First-principles data

compound; case; functional; remark; ΔE_B(Co 2p3/2) relative to the substrate line [eV]
pristine cobalt (0001) substrate; "surface Co atom (bonded to 9 Co, and to O and Mo of the adsorbate; 0.1 Å below the adsorbate-free surface's top heavy atom) beside the adsorbed product of the step MoO2Cl* → MoO2* + Cl* (earlier: MoO2Cl2 dissociates at its bond to Cl), coverage 1.19 per nm²"; PBEsol ΔSCF on r2SCAN+rVV10 geometries; "its lab check passed, but had no case like this; the product may have lower forms; about the mean of a spin-split line"; -0.09